First-principles data

When tetragonal CaLu2Au3 (P4/mmm) is calculated with SCAN+rVV10, the density of states within about 0.2 eV of the Fermi level is 0.521 states/eV per atom.

When AlGa3Sb3As (Pm) is calculated with r²SCAN, the mean distance from Ga to its 4 nearest neighbours is 2.610 Å.

We ran PET-OMAD-S (machine-learned potential) on cubic Zn4OTe3 (P-43m) (+3% biaxial strain parallel to (001)) and found that its lowest optical phonon at the zone centre (negative if imaginary) is 58.14 cm⁻¹.

We ran GGA-PBEsol on cubic CoAl7 (Fm-3m) (remark: without LO-TO splitting) and found that its top optical phonon is 398 cm-1.

When orthorhombic BaIr2B2 (Fddd) is calculated with MACE-MPA-0 (machine-learned potential) (remark: without LO-TO splitting), the top optical phonon is 645 cm-1.

When AgCd2GaS4 (I-42m) is calculated with r²SCAN+D3(BJ)-ATM, the mean electron mass is 0.16 m_e.

We ran r²SCAN+rVV10 on cubic MoFeCoSi (F-43m) and found that its theoretical band gap is 0.00 eV.

When orthorhombic ZnGa2SiN4 (Pmm2) is calculated with GGA-PBEsol, the theoretical smallest direct gap is 1.119 eV.

We ran MACE-MPA-0 (machine-learned potential) on orthorhombic W2Ta (Cmcm) (remark: without LO-TO splitting) and found that its top optical phonon is 194 cm-1.

When trigonal Ga2AlP2As (P3m1) (+3.6% biaxial strain in (0001), no Poisson relaxation) is calculated with r²SCAN+D3(BJ), the energy relative to the unstrained cell is 33.81 meV/atom and the mean in-plane stress, positive in tension is 6.612 GPa.

We ran r²SCAN+rVV10 on cubic ScNi2Pb (Fm-3m) and found that its energy of formation is -0.32 eV/atom.

We ran r²SCAN on monoclinic Cs2RbTlPd2S4 (Cm) and found that its mean electron mass is 1.29 m_e.

When monoclinic ZnSeF (C2) (+1.6% biaxial strain parallel to (001)) is calculated with HSE, the theoretical band gap is 2.75 eV.

When beta-molybdenum digermanide (I4/mmm) (under uniaxial strain of -3.6% in the [100] direction) is calculated with GGA-PBEsol, the density of states within about 0.2 eV of the Fermi level is 0.281 states/eV per atom, the mean Fermi velocity is 4.230 10⁵ m/s, the energy relative to the unstrained cell is 17.94 meV/atom and the uniaxial stress, positive in tension is -10.79 GPa.

We ran PBEsol+DMFT on tetragonal HfTiNbAu (P4mm) and found that its largest lasting moment of a d shell in the paramagnet is 0.176 μB, its largest instantaneous moment of a d shell is 1.753 μB and its mass enhancement of the quasiparticles is 1.121.

We ran r²SCAN on monoclinic WCu5 (C2/m) and found that its density of states within about 0.2 eV of the Fermi level is 0.641 states/eV per atom.

We ran HSE on In3AlAs3P (R3m) and found that its energy of formation is -0.41 eV/atom.

We ran HSE06+D3(BJ) on trigonal TiSn2S6 (P-31m) (remark: without LO-TO splitting) and found that its top optical phonon is 369 cm-1.

When CaZn2Ga2N4 (Cm) is calculated with LMBJ, the theoretical smallest direct gap is 2.089 eV.

We ran PBEsol+DMFT on cubic Mn3Pt (Pm-3m) and found that its largest lasting moment of a d shell in the paramagnet is 1.418 μB, its largest instantaneous moment of a d shell is 2.472 μB and its mass enhancement of the quasiparticles is 3.082.

We ran EAM (force field) on orthorhombic CoPt2 (Immm) and found that its lowest optical phonon at the zone centre (negative if imaginary) is 93.44 cm⁻¹.

When cubic WMoPtAl (F-43m) is calculated with HISS (remark: without LO-TO splitting), the top optical phonon is 306 cm-1.

We ran GGA-PBEsol on NiSiO3 (R3c) and found that its elastic constant C33 is 414.8 GPa, its elastic constant C44 is 140.7 GPa, its largest spin moment on one atom is 1.545 μB, its Poisson's ratio (Hill average) is 0.258, its longitudinal speed of sound in a polycrystal is 9.154 km/s and its transverse speed of sound in a polycrystal is 5.227 km/s.

We ran r²SCAN on Mg2GeZn2O5 (R3m) (on the lattice of Mg2CdZn2O5) and found that its theoretical band gap is 0.88 eV.